Calculated properties

[GGA-PBEsol] Cd4SSe2Te (P3m1), Hg substitutional on Cd (next to 1 S and 3 Se), sublattice concentration 1/16: calculated energy of the lowest unoccupied state relative to the highest occupied state = 0.000 eV
[r2SCANh] wurtzite CdS (P63mc), +0.75% biaxial strain in the (0001) plane: calculated width of the largest electronic gap close to EF = 2.184 eV, calculated energy of the lowest unoccupied state relative to the highest occupied state = 2.184 eV [experiment: unstrained CdS (wurtzite, P63mc): band gap 2.45 eV (direct)]
[r2SCAN+rVV10] MgCdSe2 (R3m), (11-20) surface, 10.8 Å film: calculated VBM–CBM gap = 2.3 eV
[GGA-PBE] Ta3NbN4O4 (Cm): average high-frequency dielectric constant = 7.859, long-wavelength refractive index n∞ averaged over polarisation directions = 2.804
[r²SCAN] TiGe2SiO8 (Pmmn): conduction-band effective mass = 1.17 m₀
[GGA-PBEsol] Pb2SnSi3Ge6 (Cm): mean atomic volume = 26 Å^3/atom
[SevenNet-0 (machine-learned potential)] Ge3SiO8 (Immm), neutral O vacancy (site 3 of 3), 36-atom cell, from the pure elements: energy of formation = 4.7 eV
[r2SCAN+rVV10] Hf2S3Se (P3m1), neutral missing Se atom, 24-atom host supercell (remark: doubtful): near-Fermi-level density of states (DOS, window half-width ≈ 0.4 eV) = 0.263 states/eV per atom